Calculated properties

gaseous Ni(MeCp)F, name: fluoro(methylcyclopentadienyl)nickel by ωB97M-V//ωB97X-D3(BJ) (remark: not checked against measurements; spin-contaminated) -> first vertical ionization energy 8.57 eV, adiabatic ionization energy (AIE) 8.31 eV
L12 Ni3Si, (111) single crystal, transport along [10-1], fully diffuse surface scattering (p = 0) by r2SCAN + a Boltzmann size-effect model (remark: not checked against measurements; its bulk resistivity comes from a calculation that missed its lab check) -> line resistivity at 295 K (5 nm CD, aspect ratio 1) 84.7 uOhm cm, line resistivity at 295 K (10 nm CD, aspect ratio 1) 60.7 uOhm cm, line resistivity at 295 K (20 nm CD, aspect ratio 1) 48.0 uOhm cm
interstitial O2 in a-InGaZnO with In:Ga:Zn = 1:1:4, charge -1, as a superoxide ion, with O bonded to Zn at 2.18 Å, and O bonded to Ga at 2.07 Å, Zn at 2.26 Å by DFT (r2SCAN) (remark: a learned potential made the glass) -> length of the O-O bond 1.328 Å, highest harmonic vibrational frequency of the defect atoms (host fixed) 1165 cm⁻¹, average net Bader charge on that O -0.41 e
non-crystalline InGaZnO4, Ga atom (bonded to 4 O; 3.23 Å from the defect) at interstitial H (charge -1; as H on metal; nearest metals In at 1.9 Å, In at 2.0 Å, Ga at 3.2 Å, Ga at 3.3 Å and Ga at 3.4 Å) by HSE06 on r2SCAN geometries (remark: such values missed their lab check; a learned potential made the glass; usually not the lowest form at this charge; includes a lasting rearrangement of the glass) -> ⁷¹Ga C_Q 17.5 MHz
amorphous Si3N4 with 4.3 NH2 and 4.3 NH per nm², H2O adsorbed on a full inhibitor layer of CF3COOH (bound by CF3COOH + NH2* → C2O2F3* + NH3; 3.4 per nm²), 1.16 nm² cell by optB88-vdW//r2SCAN+rVV10 (remark: r2SCAN+rVV10 missed its lab check on layers' densities and losses; one patch of a glass that a learned potential made; the slab has a lower form) -> adsorption energy for molecular (undissociated) adsorption, negative if favorable -0.64 eV
hydroxylated α-cristobalite SiO2(101) (4.9 single silanols/nm²), reaction O-H* + SiMe3(NMe2) → O-SiMe3* + HNMe2 (SiMe3(NMe2) = (dimethylamino)trimethylsilane), 1.63 nm² surface unit cell by optB88-vdW//r2SCAN+rVV10 (remark: r2SCAN+rVV10 missed its lab check on barriers) -> energy barrier with respect to the adsorbed state 0.59 eV, apparent activation energy relative to the separated reactants -0.59 eV
Ru2Al3 (I4/mmm, No. 139), interstitial nitrogen atom, lowest-energy site, N coordinated by 2 Al and 4 Ru, relative to gas-phase N2 by RPBE on rescaled r2SCAN geometries (remark: not checked against measurements) -> solution energy E_sol excluding zero-point energy 0.90 eV, solution energy with zero-point vibrational energy (ZPVE) evaluated at the r2SCAN level 0.94 eV
reaction Mo(C6H6)(CO)3* + O* → Mo(CO)3* + cyclo[CH(O)CHCHCHCHCH]* on Mo(110) by rev-vdW-DF2 (remark: this method missed its lab check; only an estimate, as no saddle converged) -> E_TS − E_IS, with the reactants adsorbed separately as the initial state 3.38 eV
gaseous SiCl3(NH3), name: amminetrichlorosilicon by r2SCAN-D4//ωB97X-D3(BJ) (remark: not checked against measurements) -> first vertical ionization energy 7.87 eV, adiabatic ionization energy (AIE) 5.45 eV, electron affinity (vertical) 1.00 eV, adiabatic electron affinity (anion is a weakly bound complex of fragments) 2.61 eV, anion VDE (anion is a weakly bound complex of fragments) 3.72 eV
gaseous FeOCl2⁻, sextet, anion of: dichlorooxoiron by r2SCAN-D4//ωB97X-D3(BJ) (remark: the quartet is spin-contaminated, so the true gap may differ much) -> electronic energy difference E(quartet) − E(sextet) 0.50 eV
gas-phase reaction PHMe2 → PMe2 + H by ωB97M-V//PBE0-D3(BJ) -> bond-breaking enthalpy at 298 K 336.0 kJ/mol, Gibbs free energy change of the reaction at 298 K and 1 bar 302 kJ/mol, Gibbs free energy change of the reaction at 500 K and 1 bar 278 kJ/mol, Gibbs free energy change of the reaction at 700 K and 1 bar 253 kJ/mol
F on O's site in amorphous In-Ga-Zn oxide (In:Ga:Zn = 2:2:1), at an O site originally bonded to In at 2.04 Å, In at 2.06 Å, In at 2.07 Å by DFT (r2SCAN) (remark: a learned potential made the glass; not checked against measurements; one site in one model; in a larger cell the conduction band may take its electrons) -> (+1/-1) defect level below the bottom of the conduction band -0.93 eV
gaseous GeCl3(NCO)⁺, doublet, cation of: trichloro(isocyanato)germane by ωB97X-D3(BJ) -> Hirshfeld charge of the germanium atom 0.54 e, min. signed Hirshfeld charge on one Cl atom 0.01 e, highest q_Hirshfeld among the Cl atoms 0.03 e, Hirshfeld charge on the isocyanato ligand 0.39 e, Hirshfeld spin population on the Ge atom 0.02, lowest spin population on an individual chlorine atom from Hirshfeld analysis 0.00
gas-phase dissociation LaHEt2 → LaEt2 + H by r2SCAN-D4//ωB97X-D3(BJ) (remark: not checked against measurements) -> dissociation energy at 0 K 2.90 eV
the gas-phase dissociative ionization e⁻ + SiF3(NiPr2) → SiF3⁺ + NiPr2 + 2 e⁻ by ωB97M-V//ωB97X-D3(BJ) (remark: not checked against measurements) -> E_th (thermochemical, 0 K) 13.59 eV
NiSi2 (Fm-3m, No. 225), random distribution of Si on the Ni sublattice, c = 2.9/100 per lattice site, or 9% relative to Ni sites only by DFT-PBEsol -> rms displacement u_rms of atoms from their lattice sites 0.10 Å, largest principal strain against the perfect crystal at equal volume (in any cell, uncertain by up to 2 points) 1.5 %
amorphous ternary oxide containing gallium and zinc in a mole ratio of 1 to 1, O atom (bonded to 2 Ga and 1 Zn; 3.27 Å from the defect) at an O vacancy (charge +2; the missing O was bonded to 1 Ga and 3 Zn; nearest metals Zn at 2.0 Å, Zn at 2.3 Å, Zn at 2.5 Å, Ga at 3.2 Å and Ga at 3.2 Å) by DFT (r2SCAN) (remark: not checked against measurements; a learned potential made the glass; includes a lasting rearrangement of the glass; without the cell's charged background, about 0.2 eV higher per unit of positive charge; with the core hole its sign may differ) -> O 1s binding energy shift without final-state effects, relative to the O average in the defect-free film 0.52 eV, initial-state O 1s core-level shift (CLS) from the same atom's binding energy in the pristine structure 0.50 eV
amorphous 3:1:2 indium-gallium-zinc oxide, O atom (of a hydroxyl; neighbours In at 2.20 Å (which has 6 O), In at 2.23 Å (6 O), In at 2.27 Å (5 O); H at 0.999 Å; 1.0 Å from the defect) at interstitial H (charge +1; as a hydroxyl; nearest metals In at 2.6 Å, In at 2.6 Å, In at 2.7 Å, Ga at 2.8 Å and Ga at 2.9 Å), 1 eV broadening applied, energy calibrant: measured ZnO peak by r2SCAN with half a core hole (remark: such values missed their lab check; a learned potential made the glass) -> leading-edge position of the O K-edge XAS at σ_abs = 0.25 Mb 533.20 eV, E_centroid (O K-edge XAS, 528–548 eV) 540.03 eV, O K-edge NEXAFS peak position (1st of 2) 534.7 eV, O K-edge NEXAFS peak energy (2nd peak out of 2) 540.8 eV
wurtzite AlN with Gd on 33.3% of the cation sites, stress-free, one quasi-random Al32Gd16N48 cell by r2SCAN+rVV10 -> effective coordination number around Al 3.9, mean bond length at Al sites 1.924 Å, effective coordination number around Gd 4.0, mean bond length at Gd sites 2.259 Å, effective coordination number around N 3.3, mean bond length at N sites 1.966 Å
Br(ads) as an atomic adsorbate on Si-terminated TaSi2(10-12) by optB88-vdW//rev-vdW-DF2 (remark: the same calculation in rev-vdW-DF2 missed its lab check) -> E_ads (negative if bound) -3.12 eV, formation energy relative to HBr(g) and H2(g) -1.49 eV
BaCu8As4 (I4/m), r2SCAN structure by LAK -> v_F (Fermi-surface average) 4.97 ×10⁵ m/s
Cu2Al3 (P-3m1, No. 164) by r2SCAN + SOC (remark: not checked against measurements) -> S_F, summed over both spins 21.9 Å⁻², v_F (Fermi-surface average) 10.9 ×10⁵ m/s, DOS at E_F 0.190 states/(eV atom)
calcium–technetium neutral-atom pair in isolation, head-on approach along the lowest potential curve found, at the stated c.m. energy by scalar-relativistic MP2 (remark: not checked against measurements; less sure, as one determinant describes the pair poorly) -> minimum internuclear distance at a collision energy of 1 eV 1.938 Å
the gas-phase dissociative ionization e⁻ + SeMe(SiH3) → Se(SiH3) + CH3⁺ + 2 e⁻ by B2GP-PLYP-D3(BJ)//ωB97X-D3(BJ) (remark: not checked against measurements) -> E_th (thermochemical, 0 K) 12.35 eV
polar orthorhombic Hf0.5Zr0.5O2 whose cation sites are 3.12% La and 3.12% Ga, with 1.56% of the O sites vacant to compensate, 0 GPa, one Hf15Zr15LaGaO63 quasirandom supercell, lowest of the unconstrained ferroelectric switching paths found, 32 formula units by r2SCAN+rVV10 (remark: the saddle is unconfirmed) -> volume per cation site at the transition state 33.95 Å^3, computed energy gap (at the transition state) 4.27 eV
gaseous GeMeCl2, name: dichloro(methyl)germanium by binary-encounter-Bethe (BEB) theory on Hartree-Fock orbitals with an ωB97M-V threshold (remark: not checked against measurements) -> electron-impact TICS at 10 eV 0.143 Å², electron-impact TICS at 12 eV 0.376 Å², electron-impact TICS at 15 eV 1.68 Å², electron-impact TICS at 20 eV 4.64 Å², electron-impact TICS at 30 eV 8.65 Å², electron-impact TICS at 50 eV 11.7 Å²
GaH2⁻ formation through loss of neutral NH3 in DEA to gaseous GaH2(NH3) by B2GP-PLYP-D3(BJ)//ωB97X-D3(BJ) (remark: not checked against measurements) -> E_th (thermochemical, 0 K) -0.38 eV
wet chemical oxidation of the Si-Si bond of Si(SiH3)3-SiH3 (Si cluster model) with aqueous H2O2, microsolvated by 3 additional H2O, c(etchant) = 1 mol/L, oxidation in multiple steps by r2SCAN-D4/SMD//B3LYP-D4 (remark: this method missed its lab check) -> Gibbs free energy of the reactant complex relative to the separated reactants at 25 °C 30.2 kJ/mol, ΔG of the pre-cleavage intermediate measured from the separated reactants at 25 °C 87.5 kJ/mol, ΔG(25 °C) for separated reactants → TS2 (Si–Si and O–O cleavage with Si–O formation and H transfer) 84.3 kJ/mol, relative Gibbs energy of the post-reaction complex (25 °C, separated reactants as zero) -426.2 kJ/mol
gaseous RuMeF⁺, cation of: fluoro(methyl)ruthenium by ωB97M-V//ωB97X-D3(BJ) -> spin degeneracy of the electronic ground state 4
amorphous HfO2 surface bearing 6.7 OH groups per nm², reaction O-H* + Hf(MeCp)2Me(OMe) → O-Hf(MeCp)2(OMe)* + CH4 (Hf(MeCp)2Me(OMe) = methoxo(methyl)bis(methylcyclopentadienyl)hafnium) at a full inhibitor layer of acetylacetone (enol) (bound by Hacac + OH* → C5H7O2* + H2O; 3.3 per nm²), 10 Pa gas pressure, 1.19 nm² cell by transition-state theory on rev-vdW-DF2//r2SCAN+rVV10 (remark: not checked against measurements; a higher saddle may lie on the way; a spectator ligand has slipped on or left its metal; a surface atom is drawn up, over an unknown barrier; an unconfirmed saddle; one patch of a glass that a learned potential made; the separated products may be too high; with estimated vibrations) -> log10 of net reaction events per site per second at 150 °C, disregarding competing reactions -29.8, log10 of net reaction events per site per second at 250 °C, disregarding competing reactions -25.1, log10 of net reaction events per site per second at 350 °C, disregarding competing reactions -21.8
aqueous cleavage of the Si-Si bond of Si(BH3⁻)(SiH3)(OH)-SiH3 (a cluster model of silicon with boron) by HF2⁻, with 3 extra water molecules treated explicitly, 1 mol L⁻¹ etchant, direct pathway involving no adduct by DLPNO-CCSD(T)/CBS//B3LYP-D4 plus ωB97M-V/SMD solvation (remark: this method missed its lab check; continuum solvation is poor at so high a charge) -> Gibbs free energy of the reactant complex relative to the separated reactants at 25 °C 23.1 kJ/mol, Gibbs energy at 25 °C of transition state 1 (Si–F formation with Si–Si scission) with respect to the infinitely separated reactants 95.1 kJ/mol, Gibbs free energy of the intermediate (bond cleaved, new group on the central atom) relative to the separated reactants at 25 °C 64.4 kJ/mol, ΔG(TS2, 3 H transfers) vs. separated reactants at 25 °C 70.6 kJ/mol, relative Gibbs energy of the post-reaction complex (25 °C, separated reactants as zero) -69.5 kJ/mol
native oxide of Co metal (wurtzite CoO(0001) model, 5.7 bridging OH groups per nm²), tetrakis(dimethylamido)hafnium adsorbed on a full inhibitor layer of acetic acid (bound by AcOH + OH* → C2H3O2* + H2O; 5.7 per nm²), less one molecule per cell,, 1.40 nm² surface unit cell by transition-state theory on optB88-vdW//r2SCAN+rVV10 (remark: not checked against measurements; this method nearly closes the oxide's gap; with estimated vibrations) -> Arrhenius activation energy of molecular desorption at 250 °C 0.95 eV, base-10 logarithm of the rate constant for desorption of the intact molecule in s⁻¹ at 150 °C 7.8, base-10 logarithm of the rate constant for desorption of the intact molecule in s⁻¹ at 250 °C 10.0, base-10 logarithm of the rate constant for desorption of the intact molecule in s⁻¹ at 350 °C 11.4